Computed values

At the r²SCAN level, the (010) surface of alpha-HGaO2 (space group Pnma) (5.9 Å film) shows a computed smallest direct gap of 3.609 eV. Experimentally, HGaO2 (α, Pnma) has an optical gap of 5.27 eV (direct allowed transition, sol-gel dip-coated film on quartz, UV-VIS absorption).
According to r²SCAN, Na2TlPO4(100) surface (space group I-42m) (film thickness 8.4 Å) has an ionization potential of 5.90 eV.
At the GW (G0W0@r2SCAN) level, Ge3Si (space group Pmm2) shows a computed band gap of 0.61 eV.
According to r²SCAN, a (010) film of AuAsTe (about 8 Å thick (on the ordered crystal's own axes), with Sb for the outermost As) has a density of states within about 0.2 eV of the Fermi level of 0.355 states/eV per atom.
At the WC level, the (110) surface of AuIn6Bi2 (space group P2/m) (7.6 Å film) shows a work function of 3.95 eV.
According to PET-MAD-S 1.6 (machine-learned potential), TaNb2Cd2 (space group I4/mmm) has a volume of 19.2 Å³/atom.
According to r2SCAN+rVV10+SOC, GaAlAs2(11-20) surface (space group P-3m1) (film thickness 9.4 Å) (remark: doubtful: it includes the strain energy of another functional's geometry) has a surface energy of 0.74 J/m2.
At the vdW-DF-cx level, V_{In} (q = 0) (next to 1 Hg, 2 Se and 3 Te) in In4HgSeTe2 (space group P2/m) (supercell of 32 atoms) shows a density of states within about 0.4 eV of the Fermi level of 0.380 states/eV per atom.